Task: estimate the PBEsol result for the band of the antisymmetric C-H stretch of CH3 bonded to C (4 modes per cell) at the reacting site after the step Ru(dmbd)(CO)3 → Ru(dmbd)(CO)2* + CO (dmbd = 2,3-dimethylbutadiene) on hydroxylated α-Al2O3(0001), with 15.3 bridging OH per nm² (1.4 nm² cell) (remark: such values missed their lab check in r2SCAN+rVV10; the product may have lower forms).
Answer: harmonic wavenumber (intensity-weighted mean) 3050 cm-1

Q: What does transition-state theory on r²SCAN+rVV10 give for the reaction N2H4(g) → NH2* + NH2* (dissociative adsorption; NH2 goes to the N atom and NH2 to the In atom) at two bonded surface atoms (bare In and bare N) on clean InN(11$\bar{2}$0) surface (surface supercell of 1.40 nm²) (remark: this method missed its lab check on barriers; a higher saddle may lie on the way)?
A: The log10 of the rate of crossing the barrier in s⁻¹ (from the gas at 1 Torr, per free site, 700 °C) is -5.2, the log10 of the rate constant of crossing the barrier in s⁻¹ (from the adsorbed state, 400 °C) is -11.2, the log10 of the rate constant of crossing the barrier in s⁻¹ (from the adsorbed state, 550 °C) is -6.5 and the log10 of the rate constant of crossing the barrier in s⁻¹ (from the adsorbed state, 700 °C) is -3.3.

Q: What does r²SCAN ΔSCF on r²SCAN+rVV10 geometries give for a surface O atom (bonded to Si, and to Ru of the adsorbate; accepting an H bond from O; 0.5 Å below the adsorbate-free surface's top heavy atom) beside the adsorbed product of the step O-Ru(C5H5)* + O3 → O-Ru(C5H5O3)* (earlier: RuCp2 binds at O-H and loses Cp as CpH) on α-cristobalite SiO2(101) with 4.9 single silanols per nm² (coverage 0.61 per nm²) (remark: its lab check passed, but had no case like this; the product may have lower forms)?
A: The core-level O 1s binding energy (from the vacuum level of the adsorbate-free surface, calibrated to one measured line) is 536.16 eV, the core-level O 1s binding-energy shift (relative to the substrate's own line) is -1.82 eV, the initial-state part of the O 1s shift (relative to the substrate's own line) is -0.84 eV and the final-state (screening) part of the O 1s shift (relative to the substrate's own line) is -0.98 eV.

Q: What does LDA give for polar orthorhombic (Pca21) Hf0.5Zr0.5O2 with Sn on 6.25% of the cation sites ((111) film at 0% biaxial strain, one quasi-random Hf15Zr15Sn2O64 cell, uniform polarization reversal through the tetragonal structure) (remark: the same calculation in r2SCAN+rVV10 missed its lab check; real films switch at far lower fields)?
A: The intrinsic coercive field from the path's steepest slope (forward) is 14.1 MV/cm and the intrinsic coercive field from the path's steepest slope (backward) is 14.2 MV/cm.

Q: What does r²SCAN + one-dimensional multiphonon theory with HSE06 coupling give for the complex formed by a substitutional Pt dopant and a substitutional S dopant in Si (spin magnetic moments of 1 and 2 μB in charge states +1 and 0, respectively) (remark: the spin is unsure; from an extrapolated curve; other routes probably dominate; such values missed their lab check badly, and real capture can be far faster)?
A: The direct multiphonon capture cross-section at 300 K (electron capture at charge +1) is 3.2e-15 cm².

Task: estimate the DD-PBE0 on HSE06 geometries result for the complex formed by Cl substituting for O and Sc substituting for Zr in m-ZrO$_{2}$ (charge -1, spin 1/2, on the O site with 3 Zr at a mean 2.09 Å, about C1 symmetry, nucleus: Zr with 7 O at 2.05 to 2.30 Å, 5.6 Å from the atom with the most spin).
Answer: net spin on the atom (in its Voronoi cell) 0.006 electrons

Q: What does RPBE ΔSCF on r²SCAN+rVV10 geometries give for a C atom (bonded to 2 H and C, and to 2 Ru of the surface) of intact adsorbed C2H2 on Ru(0001) surface with a monolayer of hydrogen adsorbed at fcc hollow sites (adsorbed at an areal density of 0.99/nm²) (remark: not checked against measurements; at best metastable, as a reacted form is lower; a bond of the surface opens)?
A: The core-level C 1s binding-energy shift (relative to C bonded to H and C in gaseous C2H2, after adding the adsorbate-free surface's work function) is -2.49 eV.

Q: What does r²SCAN with HSE06 band edges give for a Pt interstitial defect in ferroelectric TaLiO$_{3}$ (remark: a lower state may be missing; spin-orbit coupling matters here, and is left out; less sure for a partly filled d or f shell; the host's gap is unsure; the guest may have taken a host atom's site)?
A: The transition level above valence band (+2/0) is 3.36 eV and the transition level below conduction band (+2/0) is 2.08 eV.

Task: estimate the DD-PBE0 on HSE06 geometries result for Co substituting for Hf in zircon-type HfSiO$_{4}$ (q = -1, S = 2, near-C2v point group).
Answer: net spin on all the Co atoms 3.29 electrons, net spin on all the Hf atoms 0.00 electrons, net spin on all the O atoms 0.69 electrons and net spin on all the Si atoms 0.02 electrons

Q: What does r²SCAN give for amorphous Ti$_{38}$B$_{25}$N$_{37}$ with one Ti atom replaced by Zn (averaged over sites) (remark: not checked against measurements; a learned potential made the glass)?
A: The substitution energy (against bulk Zn and bulk Ti) is 3.03 eV.

Task: estimate the r²SCAN result for cubic CaO [Fm$\bar{3}$m] (tensile axis ∥ [100], all other σ$_{ij}$ = 0).
Answer: Young's modulus (at small strain) 206 GPa

Task: estimate the r²SCAN result for the complex formed by La substituting for Zr and an O vacancy in tetragonal ZrSiO$_{4}$ [I4$_{1}$/amd] (charge state +1) (remark: such values missed their lab check).
Answer: initial-state O 1s binding-energy shift from the perfect crystal (one atom 3.5 Å from the defect's centre) 0.74 eV, initial-state O 1s binding-energy shift from the perfect crystal (one atom 4.9 Å from the defect's centre) 0.56 eV and initial-state O 1s binding-energy shift from the perfect crystal (one atom 5.1 Å from the defect's centre) 1.35 eV

Task: estimate the LAK on r²SCAN geometries result for a Zn atom (bonded to 4 O at 1.92 to 2.02 Å) in amorphous gallium zinc oxide with an atomic Ga:Zn ratio of 1:2 (quenched sample no. 7, free of defects) (remark: such values missed their lab check; a learned potential made the glass).
Answer: quadrupole coupling C_Q of ⁶⁷Zn 23.0 MHz

Q: What does HSE06 give for Ta substituting for Ti in rutile (TiO$_{2}$) (charge 0, spin 1/2, about C2v symmetry, nucleus: Ti with 6 O at 1.86 to 2.03 Å, 2.86 Å from the atom with the most spin, the lower in isotropic coupling's size of 2 such) (remark: hardly checked against measurements for such a metal; the defect's images may have set the spin's place; much of the isotropic part may be the PAW potential's error; the orbital term is left out, and may be large)?
A: The isotropic ⁴⁷Ti hyperfine coupling a is 1.37 MHz.

Task: estimate the r²SCAN ΔSCF result for a Ga atom (neighbours O at 1.84, 1.87 and 1.87 Å; H at 1.62 Å; nearest metal Ga at 2.78 Å; 1.62 Å from the defect) at an O vacancy holding one H (charge +1; as H on metal; the missing O was bonded to 1 In and 2 Ga; nearest metals Ga at 1.9 Å, Ga at 2.1 Å, In at 2.2 Å, Ga at 3.6 Å and Ga at 3.6 Å) in amorphous indium gallium oxide with an atomic In:Ga ratio of 1:5 (remark: not checked against measurements; a learned potential made the glass; without the cell's charged background, about 0.2 eV higher per unit of positive charge).
Answer: core-level Ga 2p binding-energy shift (relative to its element's mean in the defect-free film) 0.07 eV

Task: estimate the r²SCAN result for GaN (P63mc) with Hf on 6.25% of the Ga sites (2.7×10²¹ cm⁻³) (periodic array of neutral dopants, at the undoped r2SCAN lattice, site symmetry 3m) (remark: not checked against measurements).
Answer: mean nearest-neighbor distance of Hf 2.021 Å, shortest nearest-neighbor distance of Hf 2.019 Å, longest nearest-neighbor distance of Hf 2.027 Å, displacement of Hf from the lattice site 0.02 Å and mean nearest-neighbor distance of the replaced atom in the undoped host 1.948 Å

Task: estimate the PBEsol result for the band of the Hf-O stretch of O bonded to Hf and two Zn (mixed with the Zn-O stretch of O bonded to Hf and two Zn; skeletal bend at Zn bonded to four O; one mode per cell) at the reacting site after the step O-HfCl3* + H2O → O-HfCl2(OH)* + HCl (earlier: HfCl4 binds at O-H and loses Cl as HCl) on a-InGaZnO$_{4}$ terminated by OH at an areal density of 6.9 nm⁻² (simulation cell of 1.2 nm²) (remark: not checked against measurements; one small patch, and a learned potential made the glass; other bonds also changed, which the equation doesn't show; the product may have lower forms; rough, from few k-points).
Answer: infrared intensity (per cell, summed over both in-plane directions) 80 km/mol

Q: What does PW6B95-D3(BJ)//ωB97X-D3(BJ) give for the reactant complex of the gas-phase protolysis In(CH3O)2Cl + CH3OH → In(CH3O)3 + HCl (singlet) (remark: not checked against measurements)?
A: The enthalpy at 298 K relative to the separated reactants is -76.1 kJ/mol.

Task: estimate the HSE06 result for the complex formed by F substituting for O and Sc substituting for Hf in ordered Hf$_{0.5}$Zr$_{0.5}$O$_{2}$ [Pc] (polar orthorhombic phase, Hf and Zr in alternate (001) planes, charge +1, spin 1/2, on the O site with 2 Hf and 1 Zr at a mean 2.11 Å, about C1 symmetry, nucleus: O with 2 Zr at 2.03 to 2.27 Å and 1 Hf at 2.12 Å, 2.56 Å from the atom with the most spin) (remark: a lower, rearranged state exists).
Answer: isotropic ¹⁷O hyperfine coupling a -14.9 MHz, axial ¹⁷O hyperfine coupling b (A∥ = a + 2b) -16.7 MHz, quadrupole coupling eQVzz/h of ¹⁷O 2.09 MHz, field-gradient asymmetry η 0.83, net spin on the atom (in its Voronoi cell) 0.096 electrons and net s spin on the atom (in its PAW sphere) 0.003 electrons

Task: estimate the r²SCAN result for an O atom (bonded to 4 Zn; 2.62 Å from the defect) at an O vacancy holding one H (charge -1; as H on metal; the missing O was bonded to 1 In and 2 Zn; nearest metals Zn at 1.6 Å, Zn at 1.8 Å, In at 1.8 Å, Zn at 2.8 Å and In at 2.9 Å) in amorphous multicomponent oxide with In, Ga and Zn cations in a mole ratio of 1:1:4 (remark: not checked against measurements; a learned potential made the glass; metals trap two of the electrons, and in HSE06 such forms are almost never as stable as charge +1; without the cell's charged background, about 0.2 eV higher per unit of positive charge; with the core hole its sign may differ).
Answer: initial-state O 1s binding-energy shift (relative to its element's mean in the defect-free film) -0.57 eV and initial-state O 1s binding-energy shift (relative to the same atom without the defect) -0.21 eV

Q: What does r²SCAN give for a Ga atom (bonded to 6 O; to 5 O without the defect; 2.45 Å from the defect) at interstitial H (charge +1; as a hydroxyl; nearest metals Zn at 2.3 Å, Ga at 2.5 Å, Zn at 2.5 Å, In at 2.7 Å and Ga at 2.9 Å) in amorphous multicomponent oxide with In, Ga and Zn cations in a mole ratio of 2:1:2 (remark: such values missed their lab check; a learned potential made the glass)?
A: The quadrupole coupling C_Q of ⁷¹Ga is -12.1 MHz and the field-gradient asymmetry η is 0.71.

Task: estimate the RPBE on r²SCAN+rVV10 geometries result for one Re atom on free-standing monolayer 1H-MoTe2 with two Te vacancies, one in each face and as close as they can be (remark: the same calculation in r2SCAN+rVV10 missed its lab check; the path didn't fully converge; may not be converged).
Answer: energy relative to the free atom (at the transition state for passing through) -4.32 eV and energy relative to an adatom on the pristine sheet (at the transition state for passing through) -3.58 eV

Task: estimate the RPBE//rev-vdW-DF2 result for the reaction TiCpCl3* + Si* → TiCpCl2* + SiCl* on Si/Ti-terminated Ti5Si3(0001) (remark: this method puts whole depositions too far uphill; the program warned about an electronic state; an adsorbate's ring lies on the surface, and has nearly left its metal).
Answer: reaction energy (each species adsorbed separately) -0.52 eV

Task: estimate the r²SCAN ΔSCF on r²SCAN+rVV10 geometries result for a C atom (in C2H5Zn; bonded to 2 H, C and Zn) of the adsorbed product of the step ZnEt2 → ZnEt* + Et* on bare Pt(111) (coverage 0.94 per nm²) (remark: its lab check passed, but had no case like this; the program warned about the relaxation's electronic state; the product may have lower forms).
Answer: core-level C 1s binding energy (from the Fermi level, calibrated to one measured line) 282.68 eV

Task: estimate the r²SCAN on HSE06 geometries result for Sb substituting for Y in cubic Y$_{2}$O$_{3}$ (charge -3, spin 1/2, on the Y site with 6 O at a mean 2.28 Å, about C2 symmetry, nucleus: Y with 6 O at 2.18 to 2.37 Å, 3.29 Å from the atom with the most spin, mean of 2 alike) (remark: this charge is never the stable one).
Answer: net spin on the atom (in its Voronoi cell) 0.031 electrons

Q: What does r²SCAN give for an O atom (neighbours Ga at 1.90 Å (which has 4 O), Ga at 1.96 Å (4 O), In at 2.13 Å (5 O)) in amorphous indium gallium oxide with an atomic In:Ga ratio of 1:1 (quenched sample no. 8, free of defects) (remark: not checked against measurements; a learned potential made the glass)?
A: The initial-state O 1s binding-energy shift (relative to its element's mean in the defect-free film) is 0.28 eV.

Q: What does r²SCAN on r²SCAN+rVV10 geometries give for an isolated slab with 6 metal-atom layers built from bulk P21/c HfO$_{2}$ in the (111) orientation (bare surfaces, 1 La_Hf paired with 1 H_i per 49 Å² of cell area, dopants in the cation layer just below the surface) (remark: the same calculation in r2SCAN+rVV10 missed its lab check)?
A: The segregation energy from the film's middle (negative if favorable) is -1.091 eV per La.

Q: What does LAK on r²SCAN geometries give for a Ga atom (bonded to 5 O at 1.85 to 2.06 Å) in amorphous multicomponent oxide with In, Ga and Zn cations in a mole ratio of 1:4:1 (quenched sample no. 7, free of defects) (remark: such values missed their lab check; a learned potential made the glass)?
A: The quadrupole coupling C_Q of ⁷¹Ga is -15.7 MHz.

Task: estimate the r²SCAN result for a Ga atom (bonded to 5 O; 2.75 Å from the defect) at interstitial H (charge +1; as a hydroxyl; nearest metals Ga at 2.4 Å, Zn at 2.5 Å, Zn at 2.5 Å, Ga at 2.6 Å and Ga at 2.8 Å) in amorphous Ga-Zn oxide (Ga:Zn = 5:1) (remark: such values missed their lab check; a learned potential made the glass).
Answer: quadrupole coupling C_Q of ⁷¹Ga 23.5 MHz and field-gradient asymmetry η 0.62

Q: What does rev-vdW-DF2 give for the reaction 12 CoSi2(s) + Co(Me-amd)2(g) → Si3N4(s) + 13 CoSi(s) + 8 SiC(s) + 9 H2(g) (Me-amd: N,N'-dimethylacetamidinate) (remark: this method missed its lab check, putting depositions too far uphill)?
A: The reaction free energy with each gas at 1 bar (200 °C) is -15.92 eV, the reaction free energy with each gas at 1 bar (300 °C) is -16.57 eV and the reaction free energy with each gas at 1 bar (400 °C) is -17.21 eV.

Q: What does PBEsol on HSE06 geometries give for Y on La's site in hexagonal La2O3 [P-3m1] (charge -1, spin 1/2, about Cs symmetry, nucleus: La with 7 O at 2.37 to 2.86 Å, with the most spin) (remark: hardly checked against measurements for such a metal; the defect's images may have set the spin's place; the orbital term is left out, and may be large; the isotropic part lacks core polarization)?
A: The isotropic ¹³⁹La hyperfine coupling a is -0.11 MHz and the axial ¹³⁹La hyperfine coupling b (A∥ = a + 2b) is 5.13 MHz.

Q: What does LDA give for (Y, P)-codoped t-Hf$_{0.5}$Zr$_{0.5}$O$_{2}$ (P42/nmc) with dopants on 3.12% and 3.12% of cation sites, respectively (zero external stress, random alloy modelled by one Hf$_{15}$Zr$_{15}$YPO$_{64}$ SQS) (remark: not checked against measurements)?
A: The shortest edge of the pseudocubic cell is 5.023 Å, the middle edge of the pseudocubic cell is 5.032 Å and the longest edge of the pseudocubic cell is 5.098 Å.